Simulation summary

Compound  Symmetry  System  Theory  Remark  Result
UNi2Al3  Cmmm  neutral Al vacancy (site 1 of 2), 36-atom cell, from the pure elements  rVV10  doubtful: it includes the strain energy of another functional's geometry  defect formation energy 2.17 eV
HgZn2S3  R3  neutral S monovacancy (site 1 of 4), simulation box of 24 atoms  r2SCAN  -  mean outward shift of the defect site's first shell of neighbours -0.209 Å; largest shift of a host atom 0.798 Å
Ge5SSe3Te  R3m  (11-20) surface, thickness t = 7.9 Å  r2SCAN  -  theoretical smallest direct gap 1.129 eV
PdAu3In3Sn3  P3m1  (11-20) surface, thickness t = 6.7 Å  HISS  -  theoretical band gap 0.00 eV
CuAsSe  Pnma  neutral Cu vacancy, 24-atom cell, from the pure elements  vdW-DF-C09  -  defect formation energy -0.14 eV
CaPdNi2  R-3m  neutral Pd vacancy (6-fold site), 36-atom cell, from the pure elements  r2SCAN  -  defect formation energy 2.30 eV
Ti6PtSn2  P-62m  neutral Sn vacancy, 27-atom cell  HLE17  -  density of states within about 0.4 eV of the Fermi level 1.474 states/eV per atom
NaSnF2Br  P21/m  -  PBEsol  doubtful  mean electron mass 0.64 m_e